{"compound": "the reaction Si(CH3)(OC(CH3)(CHC(CH3)(O)))* → acac* + SiCH3* on Mo(110)", "system": "acac: acetylacetonate", "method": "RPBE//rev-vdW-DF2", "remark": "not checked against measurements", "ΔE_rxn (species adsorbed separately) [eV]": -0.95}